DFT results

Q: What does LDA give for Ag₂ZnSiS₂Te₂ (space group C2) (remark: doubtful: it includes the strain energy of another functional's geometry)?
A: The ΔEf is -0.3 eV atom⁻¹.

Q: What does PBEsol give for Ti2Cu (space group P21/m) (remark: without LO-TO splitting)?
A: The highest optical phonon frequency at Γ is 271 cm^-1.

Task: estimate the LDA result for 2H-niobium disulfide (space group P6₃/mmc).
Answer: electronic DOS in a window of about ±0.2 eV centered on the Fermi energy 0.913 states/eV per atom

Task: estimate the r2SCAN result for Li2O (space group Fm-3m) (+3% uniaxial strain along [111]).
Answer: harmonic average of the effective mass of holes over crystal directions 1.433 m₀